Compound	Symmetry	Theory	Average Mg-site bond length (8 nearest neighbors) [Å]
AgMgBi	C2/m	r2SCAN	3.008